{"compound": "gamma-CuBr", "method": "an optimally tuned hybrid with spin-orbit coupling", "calculated band gap [eV]": 2.9, "observed": "band gap 3.05 eV (zinc blende, 298 K)"}
{"compound": "orthorhombic SrYGa3O7", "space_group": "No. 35", "method": "DFT-r2SCAN", "calculated band gap [eV]": 3.9}
{"compound": "orthorhombic Ba2RuO3", "space_group": "No. 71", "method": "DFT-r2SCAN", "calculated band gap [eV]": 0.1}
{"compound": "monoclinic MnSi31B16P16", "space_group": "No. 5", "method": "DFT-r2SCAN", "calculated band gap [eV]": 0.2}
{"compound": "monoclinic Ag2HgGeTeS3", "space_group": "No. 8", "method": "QSGW", "calculated band gap [eV]": 1.2}
{"compound": "orthorhombic Ca3VN3", "space_group": "No. 63", "method": "r2SCANh", "calculated band gap [eV]": 1.8}
{"compound": "tetragonal Sr3SiO5", "space_group": "No. 130", "method": "DD-r2SCANH with spin-orbit coupling", "calculated band gap [eV]": 7.2}
{"compound": "ScInTe3", "space_group": "R3m", "method": "HSE06+D3", "calculated band gap [eV]": 1.2}
{"compound": "tetragonal Ba24Ge7ReO40", "space_group": "No. 119", "method": "r2SCANh", "calculated band gap [eV]": 2.2}
{"compound": "Th5Tc3", "space_group": "P63/mcm", "method": "r2SCAN+rVV10", "calculated band gap [eV]": 0.0}
{"compound": "tetragonal Ag2MgSiS4", "space_group": "No. 121", "method": "DFT-HSE06", "calculated band gap [eV]": 2.6}
{"compound": "monoclinic Ga2S3", "space_group": "Cc", "method": "DFT-r2SCAN", "calculated band gap [eV]": 2.3, "observed": "band gap 3.2 eV"}
{"compound": "Zn2SiTe4", "space_group": "I-4", "method": "G0W0 with spin-orbit coupling", "calculated band gap [eV]": 1.7}
{"compound": "tetragonal BaCaHf2O6", "space_group": "No. 107", "method": "DFT-HSE06", "calculated band gap [eV]": 5.3}
{"compound": "trigonal Li2ZrN2", "space_group": "No. 164", "method": "DFT-HSE06", "calculated band gap [eV]": 2.8}
{"compound": "Pb2Y2O7", "space_group": "Fd-3m", "method": "r2SCAN+rVV10", "calculated band gap [eV]": 1.5}